At the HSE level, an added F atom (bonded to 1 Si at 1.60 Å; 0.7 Å into the amorphous SiO2 from the Si/SiO2 interface at the channel's upper face) at a Si dangling bond (backed by two Si and one O) with added F (charge 0; 0.1 Å into the amorphous SiO2 from the Si/SiO2 interface at the channel's upper face) in a stack of HfO2/SiO2 on Si(001) (model 2) (remark: one small model of the interface) shows a net charge on F from ground-state IAO population analysis of -0.54 e.